Within rev-vdW-DF2, the bond scission of adsorbed Rh(C2H5)F5 that gives Rh(C2H4)F5* and H* on rhodium (111) (remark: this method puts whole depositions too far uphill) is found to have a ΔE of reaction with adsorbates at infinite separation of -0.32 eV.

Within DD-RSH-CAM, Ti in an interstitial position (Ti(i)) in m-ZrO2 (remark: a lower state may be missing; this method missed its lab check) is found to have a highest stable charge q of 4 e and a lowest thermodynamically stable charge state of -2 e.